Calculated properties

Within PET-OMat-S (machine-learned potential), Ru12Al2In (#87) is found to have a lowest optical phonon at the zone centre (negative if imaginary) of 101.8 cm⁻¹.
Within DFT-r2SCAN, NiAgCu12Ge2 (#44) is found to have a calculated band gap of 0.0 eV.
Within DFT-r2SCAN, PbBeZn2Te4 (#156) is found to have a formation energy of -0.4 eV/atom.
Cr2PtPdNi2 (#123) was studied in DFT-r2SCAN (remark: not the ground state; doubtful), where its elastic constant C33 equals 318.4 GPa, its elastic constant C44 equals 135.9 GPa, its Poisson's ratio (Hill average) equals 0.318, its longitudinal speed of sound in a polycrystal equals 5.731 km/s, its transverse speed of sound in a polycrystal equals 2.959 km/s and its elastic Debye temperature equals 427.0 K.
Cu2ScInS4 (#17) was studied in DFT-PBEsol, where its volume equals 21 Å³/atom.
Within DFT-PBEsol, Pb3Sn2SeTe4 (Cm) (remark: doubtful: it relaxed to a cell whose proportions differ from the given one's by over 8%) is found to have a volume of 31 Å³/atom.
Within DFT-r2SCAN, TiSSe (#5) (atomic ordering with I212121 symmetry) is found to have a lattice constant a of 8.024 Å, a lattice constant b of 10.29 Å, a lattice constant c of 5.634 Å, a density of 3.185 g/cm³ and a mean distance to the nearest neighbour of 2.314 Å.
AgNiF4 (#14) (90-degree spiral spin configuration) was studied in PBEsol+U, where its density of states within about 0.4 eV of the Fermi level equals 0.394 states/eV per atom and its largest spin moment on one atom equals 1.850 μB.
Within sX-LDA, GeTiO3 (P4mm) is found to have a calculated band gap of 2.6 eV.
Be3Mg3SeTe5 (#156) was studied in DFT-HSE06 (remark: doubtful), where its mean electron effective mass equals 0.43 m_e.
AgCu2In5 (#8) (-2.4% isotropic strain within the (001) plane) was studied in DFT (LDA) (remark: doubtful: the k-mesh, or the interpolation on it, may be too coarse), where its density of states within about 0.2 eV of the Fermi level equals 0.346 states/eV per atom.
Within DFT-HSE06, Y2Fe2In (Cmmm) is found to have a volume of 21 Å³/atom.
Within DFT-HSE06, BaNi2Ga (#194) (remark: without LO-TO splitting) is found to have a highest zone-center phonon frequency of 237 cm-1.
Cu2CdHfSe4 (#121) (+1% strain applied along the [001] axis) was studied in GLLB-SC, where its calculated band gap equals 2.2 eV.
Within GFN1-xTB (tight binding), BiSe2 (#12) (-0.75% isotropic strain within the (001) plane) is found to have a volume of 23 Å³/atom.
Within SevenNet-l3i5 (machine-learned potential), SrNiZnSi (#160) is found to have a shear modulus (Hill average) of 29.30 GPa, a Young's modulus (Hill average) of 76.21 GPa, an elastic constant C11 of 132.9 GPa, an elastic constant C12 of 58.10 GPa, an elastic constant C13 of 35.20 GPa and an elastic constant C33 of 78.65 GPa.
Within DFT-PBEsol, ordered Ga0.6In0.2Al0.2N (#160) is found to have a mean electron effective mass of 0.26 m_e.
Within DFT-HSE06, W2TiSi2C5 (#156) (remark: doubtful: the average over energy may be far from the value at the Fermi level itself, and can even change the other way) is found to have a density of states within about 0.2 eV of the Fermi level of 0.350 states/eV per atom.
Within DFT-PBEsol, SrLi2SiTe4 (#23) is found to have a formation energy of -0.8 eV/atom.
In experiments on TiO2 (tetragonal), the band gap is 3.05 eV. baddeleyite TiO2 was studied in revTPSS, where its calculated band gap equals 2.3 eV.
NiC2O4 (#14) was studied in MS-PBEl (remark: doubtful), where its mean electron effective mass equals 2.85 m_e.
Within DFT-HSE06, Cs3In3P2 (#166) (lattice fixed to that of Cs3Ag3P2) is found to have a density of states within about 0.2 eV of the Fermi level of 0.707 states/eV per atom.
Within r2SCAN-L, MnCo3Pd (#44) is found to have a density of states within about 0.2 eV of the Fermi level of 1.274 states/eV per atom, a spin polarisation near the Fermi level of -5.27 % and a largest spin moment on one atom of 2.495 μB.
PbZn3S2Se2 (#25) was studied in DFT-PBEsol, where its lowest optical phonon at the zone centre (negative if imaginary) equals 14.03 cm⁻¹, its mean electronic relative permittivity equals 7.711 and its long-wavelength refractive index (mean over directions) equals 2.777.